HSE gives Ba3La in Fm-3m a bulk modulus K of 12 GPa.
PET-OMat-S (machine-learned potential) predicts that OsTeSe in Pmn21 has a bulk modulus K of 134 GPa.
GGA-PBEsol predicts that Sr2SiO4 in I4/mmm has a bulk modulus K of 139 GPa.
MACE-MPA-0+D3(BJ) (machine-learned potential) predicts that CaZn2TeO6 in R3 has a bulk modulus K of 129 GPa.
PET-OMat-S (machine-learned potential) gives SrCaO4 in C2 a bulk modulus K of 78 GPa.
GGA-PBEsol gives Cd3HgSb4As3P in R3m a bulk modulus K of 41 GPa.
GGA-PBEsol gives Mg2AsN3 in Cmc2_1 a bulk modulus K of 137 GPa.
GGA-PBEsol gives Hf2ZrNi in P4/mmm a bulk modulus K of 128 GPa.
SOGGA11 predicts that MgHgS2 in Pmc21 has a bulk modulus K of 35 GPa.
PET-OMAD-S (machine-learned potential) gives CdPbBi2 in I-42d a bulk modulus K of 34 GPa.
rVV10 predicts that CoPtSe4 in P2/m has a bulk modulus K of 62 GPa.
GGA-PBEsol gives HfSn3O8 in C2/m a bulk modulus K of 200 GPa.
PET-OMat-S (machine-learned potential) gives Ca2PCl in R-3m a bulk modulus K of 34 GPa.
SevenNet-0 (machine-learned potential) gives Rb4HClBr2 in P2/m a bulk modulus K of 12 GPa.
GGA-PBEsol gives Mg2Hg2S3Se in R3m a bulk modulus K of 55 GPa.
PET-MAD-S 1.6 (machine-learned potential) predicts that PbGe6Si in P3m1 has a bulk modulus K of 57 GPa.
HSE gives TiTa3Si2 in Fmm2 a bulk modulus K of 214 GPa.
GGA-PBEsol predicts that Ba2YZrO6 in C2/m has a bulk modulus K of 123 GPa.
DFT-LDA gives CuAuSn in F-43m a bulk modulus K of 119 GPa.
GGA-PBEsol predicts that ZrSi in Fm-3m has a bulk modulus K of 121 GPa.
r²SCAN gives FeCuN in P4/nmm (remark: doubtful) a bulk modulus K of 162 GPa.
MACE-MPA-0 (machine-learned potential) predicts that In5N2PAs2 in Imm2 has a bulk modulus K of 70 GPa.
GGA-PBEsol predicts that Mg3ZnSe4 in Cm has a bulk modulus K of 51 GPa.
GGA-PBEsol gives Au2O3 in Fdd2 a bulk modulus K of 99 GPa.
GGA-PBEsol gives Ca3Zn2P4 in C2/m a bulk modulus K of 65 GPa.
HISS predicts that Al3N2P in I-4m2 has a bulk modulus K of 163 GPa.
PET-OMAD-S (machine-learned potential) predicts that Ge5SSe3Te in R3m has a bulk modulus K of 43 GPa.
r²SCAN predicts that Lu6In2O in Fm-3m (remark: doubtful: the result may have an error that comes from the set-up or the analysis) has a bulk modulus K of 75 GPa.
PET-OMat-S (machine-learned potential) gives TaNbGe in I4mm a bulk modulus K of 173 GPa.
GGA-PBEsol predicts that CdHfN2 in R-3m has a bulk modulus K of 196 GPa.
GGA-PBEsol gives Sc3Ga4Si2 in P-62m a bulk modulus K of 94 GPa.
GGA-PBEsol gives SrCaAuSb in F-43m a bulk modulus K of 47 GPa.